Calculated properties

Within r²SCAN+rVV10, the etch step *Zr + *OH + HF(g) → *Zr-F + H2O(g) (HF turning OH into H2O; once the site has reacted with 1 HF) on ZrO2(001) (monoclinic phase, bare surface) (cell area 1.07 nm²) (remark: the surface is metastable, as it has a lower form) is found to have a new zirconium–fluorine bond length in the product of 2.05 Å.